Computed values

Formula & Space group & System & Functional & Remark & Result \\
\hline
ordered Hf0.5Zr0.5O2 & Pc & scandium–yttrium complex (Sc_Hf–Y_Hf), polar o-phase, (001) planes stacked Hf/Zr/Hf/Zr, q = -1, spin state S = 1/2, local symmetry ~C1 & PBEsol on HSE06 geometries & this charge is never the stable one & integrated spin density summed over all Hf sites 0.00 electrons; integrated spin density summed over all O sites 1.02 electrons; integrated spin density summed over all Sc sites -0.01 electrons; integrated spin density summed over all Y sites 0.00 electrons; integrated spin density summed over all Zr sites -0.01 electrons \\
monoclinic HfO2 & - & titanium–oxygen complex (Ti_Hf–O_i), charge state -1, total spin 1/2, approximate point group C1 & PBEsol on HSE06 geometries & this charge is never the stable one & integrated spin density summed over all Hf sites -0.02 electrons; integrated spin density summed over all O sites 1.02 electrons; integrated spin density summed over all Ti sites 0.00 electrons \\